{"compound": "GaZn2Au", "space_group": "P4/mmm, #123", "system": "(110)-oriented surface, 4.9 Å film", "method": "r²SCAN+SOC", "work function [eV]": 4.4}
{"compound": "CoAu2Ga2", "space_group": "P3m1", "method": "HSE06 hybrid DFT", "computed energy gap [eV]": 0.0}
{"compound": "CuAg12Au3", "space_group": "P4/mmm, #123", "system": "Pd_Ag (site 1 of 5), 1 in 24", "method": "GGA-PBEsol", "ΔE_sub [eV]": -0.2}
{"compound": "Ni5Pd2Co2", "space_group": "C2/m, #12", "system": "(100)-oriented surface, 20.5 Å film", "method": "HSE06 hybrid DFT", "total magnetic moment per atom [μB/atom]": 1.0}
{"compound": "BiZn2Sr2AsF2", "space_group": "Imma, #74", "method": "SevenNet-0 (machine-learned potential)", "maximum phonon frequency at Γ (simulation cell) [cm-1]": 261.2}
{"compound": "Bi2ZnF12", "system": "O_F (site 2 of 6) in a sheet, 8.33% O", "method": "GGA-PBEsol", "remark": "doubtful: two programs disagree under PBEsol", "maximum spin magnetic moment on a single atom [μB]": 0.779}
{"compound": "Na3BrI2", "space_group": "I4/mmm, #139", "system": "(110)-oriented surface, 12.6 Å film", "method": "BLYP", "computed energy gap [eV]": 3.8}
{"compound": "Ru6CaP4", "space_group": "P-6m2, #187", "system": "neutral V_Ru (4-fold site), 33-atom cell, from the pure elements", "method": "GGA-PBEsol", "energy of formation [eV]": 1.1}
{"compound": "IrSr2Ge", "space_group": "Amm2, #38", "system": "(010)-oriented surface, 11.8 Å film", "method": "HSE06 hybrid DFT", "electronic DOS in a window of about ±0.2 eV centered on the Fermi energy [states/eV per atom]": 0.483}
{"compound": "AlAgCo2", "space_group": "P-6m2, #187", "system": "(11-20)-oriented surface, 4.0 Å film", "method": "HSE06 hybrid DFT", "computed energy gap [eV]": 0.0}
{"compound": "GaIn7Te8", "space_group": "C2, #5", "method": "r²SCAN+SOC", "computed maximum bandgap in the neighbourhood of the Fermi energy [eV]": 0.219, "computed ε(lowest unoccupied) − ε(highest occupied) [eV]": 0.219}
{"compound": "Ir2Mo", "system": "slab cut parallel to the (001) plane, about 11 Å thick ({0001} on the underlying hexagonal axes), with Co for the outermost Ir", "method": "r2SCAN meta-GGA", "remark": "doubtful", "work function [eV]": 4.4}
{"compound": "Zn4AsP7", "space_group": "P1, #1", "method": "HSE06 hybrid DFT", "absorption edge at α = 10 μm⁻¹ [eV]": 2.921, "reflectance (589 nm) [%]": 28.16, "optical constant n at 589 nm": 3.262, "optical extinction coefficient at a wavelength of 589 nm": 0.000, "optical constant n at 193 nm": 2.395, "optical extinction coefficient at a wavelength of 193 nm": 2.711}
{"compound": "B2CSe", "space_group": "I-42d, #122", "method": "HSE06 hybrid DFT", "lattice parameter a [Å]": 4.299, "unit-cell parameter c [Å]": 8.409, "ρ [g/cm3]": 4.813, "avg. NN distance r_NN [Å]": 1.767, "mean separation ⟨d⟩ between selenium and its 4 closest neighbors [Å]": 2.080}
{"compound": "Mo2W2TaSi10", "space_group": "I4/mmm, #139", "system": "Sb_Si (next to 1 Mo, 5 Si and 4 W), 10% Sb", "method": "revTPSS", "electronic DOS in a window of about ±0.4 eV centered on the Fermi energy [states/eV per atom]": 0.258}
{"compound": "WSSe", "system": "2D sheet", "method": "r2SCAN meta-GGA", "lattice parameter a [Å]": 3.247, "lattice parameter b [Å]": 5.618, "geometric thickness (center to center of the outermost atoms) [Å]": 3.357}